{"formula": "interfacial Ta at coincident Mo(001)/TiN(001)", "case": "energetically preferred site, 0.79 nm² of interface per solute atom, 8:9 surface cells matched at 45°, mismatch strain of -0.7% and -0.7% taken up by TiN", "xc": "r2SCAN", "remark": "an idealized interface, with no sites tried inside the TiN", "shortest Ta-N distance from the solute [Å]": 2.32, "shortest Ta-Mo distance from the solute [Å]": 2.81, "shortest Ta-Ti distance from the solute [Å]": 3.16, "Bader charge of the Ta solute [e]": 0.92, "Voronoi volume of the Ta solute [Å³]": 18.0}